Calculated properties

Compound	Space group	System	Theory	Remark	Result
TaFeP	Pnma, no. 62	-	r2SCAN+rVV10	-	density 12.00 g/cm³; energy above competing phases -68 meV/atom; cohesive energy 6.37 eV/atom; states at Fermi level 0.23 per eV per atom
TiTe5	Cmcm, no. 63	-	r2SCAN+D3	-	shear modulus 12 GPa; Young's modulus 30 GPa
Y3SiS2	Immm, no. 71	-	r2SCAN+rVV10	-	density 4.44 g/cm³; energy above competing phases -4 meV/atom; cohesive energy 5.91 eV/atom; states at Fermi level 0.26 per eV per atom
Sc2Tc3Fe	P63/mmc	-	r2SCAN	-	volume 16.3 Å³/atom
Ca3Ni4Ge4	I-43m, no. 217	(310) surface plane	r2SCAN	on the NiGe side of (310), next to Ca and Ni	energy of H2's fragments side by side in r2SCAN -1.11 eV
NaTa3N5	Cmcm, no. 63	compare: mixture	PBEsol against the same mixture relaxed again	-	energy in PBEsol above the mixture of its competing phases 33 meV per atom
Rb2TiTe2Se	Cmc2_1, no. 36	-	r2SCAN+rVV10	-	volume 37.4 Å³/atom
Ba3Ir2Ga	P4/mmm, no. 123	-	r2SCAN	-	bulk modulus 36 GPa
Nb4ZnC2	P6_3/mmc, no. 194	-	r2SCAN	-	density 7.61 g/cm³; cohesive energy 6.54 eV/atom; states at Fermi level 0.366 per eV per atom
Hf3B4	Immm, no. 71	-	r2SCAN	-	shear modulus 203 GPa; Young's modulus 468 GPa
NiPdAs	P-62m, no. 189	(10-11) surface plane, ISPIN = 1	r2SCAN	-	surface energy 1.02 J/m2
LuMgCrS4	Imma, no. 74	-	HSE06	-	theoretical least direct gap 2.60 eV
Zn2Ge2AsP3	C2	(001) surface	r2SCAN	-	surface energy 0.86 J/m2
PaPt8	I4/mmm, no. 139	-	r2SCAN	-	formation energy -0.56 eV/atom
MgZnTeSe	I2_12_12_1, no. 24	-	r2SCAN+rVV10	-	formation energy -0.92 eV/atom
Gd3Sb5O12	I-43m, no. 217	-	r2SCAN	-	density 6.55 g/cm³; energy above competing phases -43 meV/atom; cohesive energy 5.31 eV/atom